Computed values

rev-vdW-DF2 predicts that the reaction SiH3CH3* → CH3* + SiH3* on Si-terminated IrSi(011) (axes b < a < c) precovered with 7.6 Si per nm² (1.57 nm² cell) (remark: not checked against measurements) has a surface reaction energy ΔE, each adsorbate in its own cell of -0.86 eV.
rev-vdW-DF2 predicts that the reaction Ru(PhEt)(chd)* + O* → Ru(PhEt)* + cyclo[CH(O)CH2CH2CHCHCH]* on Ru(10-11) (PhEt: ethylbenzene, chd: 1,3-cyclohexadiene) (remark: this method puts whole depositions too far uphill; an adsorbed state has a lower form, perhaps behind a barrier) has a surface reaction energy ΔE, each adsorbate in its own cell of -1.96 eV.
r²SCAN+rVV10 gives the etch step *PH2 + *PH → *P + PH3(g) (PH3 forming from PH2 and a neighbouring PH; once the site has reacted with 3 HCl) on bare GaP(110) slab (1.25 nm² cell) (remark: not checked against measurements; other bonds change too; the initial surface may have a lower form) a reaction energy (to the separated products, at the best site found) of 0.93 eV.
rev-vdW-DF2 predicts that SiF3N(CH3)2(a) → N(CH3)2(a) + SiF3(a) at the Si-terminated Mo5Si3(110) surface (remark: not checked against measurements) has a surface reaction energy ΔE, each adsorbate in its own cell of -1.09 eV.
optB88-vdW//rev-vdW-DF2 predicts that SiHF2(a) → SiF2(a) + H(a) on the Ir(100) facet (remark: not checked against measurements) has a surface reaction energy ΔE, each adsorbate in its own cell of -1.16 eV.
r²SCAN+rVV10//rev-vdW-DF2 gives the elementary step Al(CH3CH(CH2)CH3)2* + RuCl2(CO)3* → Al(CH3CH(CH2)CH3)2Cl* + RuCl(CO)3* on RuAl(110) with mixed Al/Ru termination (remark: this method puts whole depositions too far uphill; the slab's lower magnetic state isn't used) a surface reaction energy ΔE, each adsorbate in its own cell of -1.00 eV.
PBE0-D3(BJ) on r²SCAN+rVV10 geometries predicts that the reaction Si-N + H2 → Si-H + H-N of one molecule with one Si-N bond in amorphous Si4O5N2 (lowest found in a search over such bonds) (remark: the same calculation in r2SCAN+rVV10 missed its lab check on reaction energies; a learned potential made the glass) has an E(product) − E(empty glass) − E(free molecule) of -1.71 eV.
r²SCAN+rVV10//rev-vdW-DF2 predicts that Si3H8* scission to SiH3SiH2SiH2* + H* over Ni-terminated δ-phase Ni2Si (100) (lattice axes b < a < c) carrying 5.7 preadsorbed CO per nm² (1.05 nm² cell) (remark: not checked against measurements; the layer rearranges into a higher form than its reference, and a lower one may exist; it may split as it lands) has a surface reaction energy ΔE, each adsorbate in its own cell of -0.46 eV.
HSE06-D3(BJ)//r²SCAN+rVV10 with a CCSD(T) cluster correction gives the reaction N-Si(SiCl3)Cl2* + NH2 → N-Si(SiCl3)Cl(NH2)* + Cl (ligand's substitution by a radical; following N-H* + Si2Cl6 → N-Si(SiCl3)Cl2* + HCl; the grafted Si is bonded to one NH of the surface; SiCl3 = trichlorosilyl) on β-Si3N4(0001) surface with 6.0 NH2/nm² and 6.0 NH/nm² (1.50 nm² cell) (remark: not checked against measurements) an overall reaction energy ΔE (isolated reactants → isolated products) of -0.06 eV.
rev-vdW-DF2 gives the reaction Al(dmap)(CH3)2* → Al(dmap)(CH3)* + CH3* on Al-terminated θ-CuAl2(001) precovered with 3.3 dmap per nm² (1.83 nm² cell, dmap: 1-dimethylamino-2-propoxide) (remark: this method puts whole depositions too far uphill) a surface reaction energy ΔE, each adsorbate in its own cell of 1.33 eV.
ωB97M-V//r²SCAN+rVV10 gives the ligand transfer O* + GeF4 → O-GeF3* + F*, which hands F to a top Hf atom (originally bonded to 6 O) on clean m-HfO2(-111) (1.31 nm² cell) (remark: not checked against measurements; the ligand ends on another atom) a product energy relative to the isolated reactants, at the most favourable site found of -3.23 eV.
RPBE//r²SCAN+rVV10 gives the reaction C2H5* + H* → C2H6(g) (recombinative desorption) at a threefold atom at the trench's edge and the dimer atom that it bears (Ga-C2H5 and As-H) on GaAs (001) (beta2(2x4) reconstruction, otherwise clean) (2.55 nm² cell) (remark: not checked against measurements; the surface rearranged as it relaxed) a ΔE to the non-interacting products (reaction energy) of -0.63 eV, a reaction energy with products still adsorbed of -0.44 eV and a desorption energy E_des (gaseous product) of -0.18 eV.
r²SCAN+rVV10//rev-vdW-DF2 predicts that the surface reaction SiFI2_ads → SiFI_ads + I_ads on tetragonal MoSi2(110) terminated by both Mo and Si atoms (remark: not checked against measurements) has a surface reaction energy ΔE, each adsorbate in its own cell of 0.24 eV.
RPBE//r²SCAN+rVV10 gives the reaction SbH2* → SbH* + H* (decomposition of an adsorbed fragment; the group's H moves to a surface Si atom that is three or more bonds from its site, and its Sb atom bonds to a surface Si atom that is bonded to its site) at the two atoms of one dimer (Si-SbH2 and Si-H) on (001)-(2×1) surface of Si, clean away from the reaction site (2.36 nm² cell) (remark: not checked against measurements; a bare dimer is flat rather than buckled in some state) an energy change of the reaction of 0.03 eV and a ΔE_rxn, product at the best site found of -1.14 eV.
rev-vdW-DF2 predicts that the reaction Al(N(CH3)2)2(dmap)* → Al(N(CH3)2)2* + dmap* on Al-terminated Ni2Al3(10-11) (dmap: 1-dimethylamino-2-propoxide) (remark: this method puts whole depositions too far uphill) has a surface reaction energy ΔE, each adsorbate in its own cell of -0.18 eV.
HSE06-D3(BJ)//r²SCAN+rVV10 with a ωB97M-V cluster correction predicts that the etch step H(g) → H (on the site's neighbour Ge), with the surface's Ge-Ge parted (the first reaction of H• near the Ge-Ge back bond of (*Ge)(*Si)GeH2; once the site has reacted with 1 H2) on Si0.5Ge0.5(100)-(2×1), with one H on each dimer atom (near the site: one Ge that starts bonded to Si at 2.39, Ge at 2.43, Ge at 2.44 and Ge at 2.45 Å, 1.22 nm² cell) (remark: not checked against measurements; one random arrangement of the alloy) has an energy of reaction (infinitely separated reactants to product) of -0.86 eV.